LAK on r²SCAN geometries gives a Zn atom (bonded to 5 O at 1.93 to 2.38 Å) in am-InGaZnO4 (defect-free, melt-quenched sample 7) (remark: such values missed their lab check; a learned potential made the glass) a C_Q(⁶⁷Zn) of 22.0 MHz.
DFT-r2SCAN predicts that a Zn atom (bonded to 5 O; to 4 O without the defect; 3.27 Å from the defect) at an O vacancy (charge +2; the missing O was bonded to 2 Ga and 1 Zn; nearest metals Zn at 2.2 Å, Ga at 2.3 Å, Ga at 2.6 Å, Zn at 3.3 Å and Zn at 3.5 Å) in amorphous In-Ga-Zn-O (In:Ga:Zn = 1:2:1) (remark: such values missed their lab check; a learned potential made the glass) has a C_Q(⁶⁷Zn) of 17.8 MHz and an electric field gradient asymmetry parameter of 0.56.
LAK on r²SCAN geometries predicts that a Zn atom (bonded to 4 O; 3.25 Å from the defect) at interstitial H (charge -1; as H on metal; nearest metals Zn at 1.6 Å, Zn at 1.7 Å, Zn at 2.4 Å, Zn at 2.6 Å and Zn at 3.1 Å) in a-InZnO (In:Zn = 1:5) (remark: such values missed their lab check; a learned potential made the glass; usually not the lowest form at this charge) has a C_Q(⁶⁷Zn) of 16.8 MHz.
HSE06 on r²SCAN geometries predicts that a Zn atom (bonded to 4 O; 3.97 Å from the defect) at an O vacancy (charge 0; the missing O was bonded to 4 Zn; nearest metals Zn at 1.5 Å, Zn at 1.6 Å, Zn at 2.3 Å, Zn at 2.4 Å and Zn at 3.6 Å) in a-GaZnO (Ga:Zn = 1:5) (remark: such values missed their lab check; a learned potential made the glass) has a C_Q(⁶⁷Zn) of 19.7 MHz.
LAK on r²SCAN geometries predicts that a Zn atom (bonded to 4 O at 1.91 to 2.08 Å) (the 2nd highest in coupling of 3 such) in amorphous In-Ga-Zn-O (In:Ga:Zn = 2:2:1) (defect-free, melt-quenched sample 1) (remark: such values missed their lab check; a learned potential made the glass; the sign means little, as η is near 1) has a C_Q(⁶⁷Zn) of -22.7 MHz.
DFT-r2SCAN gives a Zn atom (bonded to 5 O; 2.38 Å from the defect) at an O vacancy holding two H (charge +2; as one H on metal and a hydroxyl; the missing O was bonded to 1 In, 1 Ga and 2 Zn; nearest metals Ga at 1.9 Å, Zn at 2.0 Å, Zn at 2.2 Å, In at 3.1 Å and Ga at 3.5 Å) in amorphous In-Ga-Zn oxide (In:Ga:Zn = 1:3:6) (remark: such values missed their lab check; a learned potential made the glass) a C_Q(⁶⁷Zn) of -18.2 MHz and an electric field gradient asymmetry parameter of 0.48.
LAK on r²SCAN geometries predicts that a Zn atom (bonded to 4 O at 1.91 to 2.01 Å) in a-GaZnO (Ga:Zn = 1:2) (defect-free, melt-quenched sample 1) (remark: such values missed their lab check; a learned potential made the glass) has a C_Q(⁶⁷Zn) of 14.1 MHz.
r²SCAN with semicore states gives a Zn atom (bonded to 4 O at 1.92 to 2.02 Å) in amorphous In-Ga-Zn-O (In:Ga:Zn = 3:1:2) (defect-free, melt-quenched sample 3) (remark: such values missed their lab check; a learned potential made the glass) a C_Q(⁶⁷Zn) of 20.8 MHz.
DFT-r2SCAN gives a Zn atom (with a share of the trapped electrons; neighbours O at 1.99, 2.00 and 2.08 Å; nearest metal Ga at 2.39 Å; 1.59 Å from the defect) at an O vacancy (charge 0; the missing O was bonded to 1 Ga and 2 Zn; nearest metals Ga at 1.4 Å, Zn at 1.6 Å, Zn at 2.2 Å, Ga at 3.1 Å and Ga at 3.5 Å) in amorphous Ga-Zn oxide (Ga:Zn = 1:1) (remark: such values missed their lab check; a learned potential made the glass) a C_Q(⁶⁷Zn) of 18.3 MHz and an electric field gradient asymmetry parameter of 0.65.
HSE06 on r²SCAN geometries gives a Zn atom (bonded to 4 O; 4.00 Å from the defect) at interstitial H (charge -1; as H on metal; nearest metals In at 1.7 Å, Ga at 2.6 Å, Zn at 2.7 Å, Ga at 2.8 Å and Zn at 3.1 Å) in amorphous In-Ga-Zn-O (In:Ga:Zn = 2:1:3) (remark: such values missed their lab check; a learned potential made the glass; usually not the lowest form at this charge; includes a lasting rearrangement of the glass) a C_Q(⁶⁷Zn) of 6.8 MHz.
HSE06 on r²SCAN geometries predicts that a Zn atom (bonded to 4 O; 3.72 Å from the defect) at an O vacancy holding one H (charge -1; as H on metal; the missing O was bonded to 1 In and 3 Zn; nearest metals Zn at 1.5 Å, Zn at 1.8 Å, In at 2.0 Å, Zn at 2.5 Å and Zn at 3.1 Å) in a-InZnO (In:Zn = 1:3) (remark: such values missed their lab check; a learned potential made the glass; it may ionize in a larger cell; metals trap two of the electrons, and in HSE06 such forms are almost never as stable as charge +1) has a C_Q(⁶⁷Zn) of -12.8 MHz.
LAK on r²SCAN geometries gives a Zn atom (bonded to 5 O; 2.57 Å from the defect) at interstitial H (charge +1; as a hydroxyl; nearest metals Zn at 2.3 Å, Zn at 2.6 Å, Zn at 2.6 Å, In at 2.7 Å and In at 2.8 Å) in amorphous In-Ga-Zn-O (In:Ga:Zn = 1:1:2) (remark: such values missed their lab check; a learned potential made the glass) a C_Q(⁶⁷Zn) of -11.9 MHz.
HSE06 on r²SCAN geometries gives a Zn atom (bonded to 4 O; 2.47 Å from the defect) at interstitial H (charge -1; as a hydroxyl; nearest metals Zn at 2.5 Å, In at 2.5 Å, Zn at 2.6 Å, Zn at 2.6 Å and In at 2.7 Å) in amorphous In-Ga-Zn-O (In:Ga:Zn = 1:1:4) (remark: such values missed their lab check; a learned potential made the glass; it may ionize in a larger cell; metals trap two of the electrons, and in HSE06 such forms are almost never as stable as charge +1; includes a lasting rearrangement of the glass) a C_Q(⁶⁷Zn) of 37.0 MHz.
HSE06 on r²SCAN geometries predicts that a Zn atom (bonded to 4 O; 2.41 Å from the defect) at an O vacancy holding one H (charge +1; as H on metal; the missing O was bonded to 2 In and 2 Zn; nearest metals Zn at 1.9 Å, In at 2.0 Å, In at 2.2 Å, Zn at 2.4 Å and Zn at 3.0 Å) in amorphous In-Ga-Zn-O (In:Ga:Zn = 5:1:6) (remark: such values missed their lab check; a learned potential made the glass) has a C_Q(⁶⁷Zn) of 44.9 MHz.
DFT-r2SCAN predicts that a Zn atom (bonded to 4 O at 1.94 to 2.00 Å) in amorphous In-Ga-Zn-O (In:Ga:Zn = 2:1:1) (defect-free, melt-quenched sample 1) (remark: such values missed their lab check; a learned potential made the glass) has a C_Q(⁶⁷Zn) of 17.2 MHz and an electric field gradient asymmetry parameter of 0.70.
LAK on r²SCAN geometries predicts that a Zn atom (bonded to 5 O; 2.83 Å from the defect) at interstitial H (charge -1; as H on metal; nearest metals Zn at 1.7 Å, In at 1.8 Å, Zn at 2.7 Å, Zn at 2.8 Å and Zn at 2.8 Å) in a-InZnO (In:Zn = 1:1) (remark: such values missed their lab check; a learned potential made the glass; usually not the lowest form at this charge) has a C_Q(⁶⁷Zn) of 10.7 MHz.
LAK on r²SCAN geometries predicts that a Zn atom (bonded to 5 O at 1.95 to 2.18 Å) in amorphous In-Ga-Zn oxide (In:Ga:Zn = 2:1:2) (defect-free, quenched sample 2) (remark: such values missed their lab check; a learned potential made the glass) has a C_Q(⁶⁷Zn) of 6.6 MHz.
LAK on r²SCAN geometries gives a Zn atom (bonded to 4 O at 1.91 to 2.03 Å) in a-InZnO (In:Zn = 2:1) (defect-free, melt-quenched sample 1) (remark: such values missed their lab check; a learned potential made the glass) a C_Q(⁶⁷Zn) of -21.7 MHz.
HSE06 on r²SCAN geometries predicts that a Zn atom (bonded to 4 O; 3.90 Å from the defect) at an O vacancy holding one H (charge +1; as H on metal; the missing O was bonded to 3 In and 1 Zn; nearest metals In at 2.0 Å, In at 2.2 Å, Zn at 2.2 Å, In at 2.7 Å and In at 3.5 Å) in amorphous In-Ga-Zn-O (In:Ga:Zn = 5:1:3) (remark: such values missed their lab check; a learned potential made the glass) has a C_Q(⁶⁷Zn) of 21.9 MHz.
r²SCAN with semicore states predicts that a Zn atom (bonded to 4 O at 1.92 to 2.03 Å) in amorphous In-Ga-Zn-O (In:Ga:Zn = 1:3:2) (defect-free, melt-quenched sample 2) (remark: such values missed their lab check; a learned potential made the glass) has a C_Q(⁶⁷Zn) of 24.6 MHz.
HSE06 on r²SCAN geometries predicts that a Zn atom (bonded to 4 O at 1.89 to 2.12 Å) in a-InZnO (In:Zn = 1:2) (defect-free, melt-quenched sample 2) (remark: such values missed their lab check; a learned potential made the glass) has a C_Q(⁶⁷Zn) of -28.5 MHz.